DFT results

formula; system; theory; remark; ΔIP vs. bare film (bulk VBM reference, mean of both surfaces) [eV]
free-standing (110) slab of tetragonal (P42/nmc) HfO2 with 6 cation layers; orientation given for a 3.6 × 3.6 × 5.2 Å bulk cell, each surface carrying 3 adsorbed H2O per 26 Å²; HSE06 on r2SCAN+rVV10 geometries; "not checked against measurements; some molecules are loosely bound and turn easily; the bare film was held to its symmetry; sensitive to the arrangement of H"; -2.25
M-phase (P21/c) ZrO2 (011) film with 8 layers of metal ions and vacuum on both sides; each surface carrying 1 added HF per 38 Å²; one-shot HSE06 on r2SCAN+rVV10 orbitals and geometries; "not checked against measurements; sensitive to the arrangement of H"; 1.29
M-phase (P21/c) Hf0.5Zr0.5O2 (110) film with 8 layers of metal ions and vacuum on both sides; Hf/Zr/Hf/Zr plane sequence, 1 substitutional NH on O sites per side per 38 Å² cell; one-shot HSE06 on r2SCAN+rVV10 orbitals and geometries; "not checked against measurements; sensitive to the arrangement of H"; -0.27